Simulation summary

trigonal AlIn$_{2}$Sb$_{2}$As [P3m1, trigonal] by DFT (PBEsol) => atomic volume 30.7 Å³ per atom